Calculated properties

At the PBEsol ΔSCF on r²SCAN+rVV10 geometries level, a surface O atom (bonded to 2 Si, and to Mo of the adsorbate; 0.8 Å below the adsorbate-free surface's top heavy atom; one of 2 alike) beside reacted Mo(NMe2)4 (split into C6H18MoN3 (on O) and C2H6N (on Si)) on dried amorphous SiO$_2$ surface with strained, exposed Si and a free OH density of 1.4 nm⁻² (adsorbate coverage of 0.69 per nm²) (remark: its lab check passed, but had no case like this; one small patch, and a learned potential made the glass; the surface is metastable, as it has a lower form; other products may be lower; less sure, as electrons probably drifted into a level that the hole pulls down) shows an O 1s binding energy (referenced to the vacuum level of the adsorbate-free surface, calibrated to one measured line) of 537.69 eV and an O 1s relative binding energy (substrate line set to zero) of -0.48 eV.